Calculations on monoclinic B2 Ti3 Zr1 [Cm] with SevenNet-l3i5 (machine-learned potential) yield an aggregate shear-wave velocity VS of 3.407 km s⁻¹ and a Debye temperature from elastic constants of 470.8 K.
With MACE-MPA-0 (machine-learned potential), we obtain for orthorhombic Ge1 Mn2 Sc2 Si1 [Pmn2₁] (remark: not the ground state) an aggregate shear-wave velocity VS of 3.256 km s⁻¹ and a Debye temperature from elastic constants of 424.3 K.
Calculations on orthorhombic Al1 In1 Pd1 Pt5 [Immm] with DFT (r2SCAN) yield an aggregate shear-wave velocity VS of 2.153 km s⁻¹ and a Debye temperature from elastic constants of 289.4 K.
Calculations on Ba2Pt4Cu5Au [Cmmm] with DFT (r2SCAN) yield an aggregate shear-wave velocity VS of 1.883 km s⁻¹ and a Debye temperature from elastic constants of 238.3 K.
With SevenNet-0 (machine-learned potential), we obtain for monoclinic Au4 Ca2 Ga4 La1 Sr1 [C2/m] an aggregate shear-wave velocity VS of 1.405 km s⁻¹ and a Debye temperature from elastic constants of 164.6 K.
Calculations on monoclinic Hg2 S2 Se1 Te3 Zn4 [Cm] with Stillinger-Weber (force field) yield an aggregate shear-wave velocity VS of 2.016 km s⁻¹ and a Debye temperature from elastic constants of 227.4 K.
With DFT-PBEsol, we obtain for tetragonal Co1 Cu3 Sc4 [P4/mmm] an aggregate shear-wave velocity VS of 2.836 km s⁻¹ and a Debye temperature from elastic constants of 374.4 K.
Calculations on rhombohedral Co2 Fe6 Mn1 [R-3] with MEAM (force field) yield an aggregate shear-wave velocity VS of 3.102 km s⁻¹ and a Debye temperature from elastic constants of 455.9 K.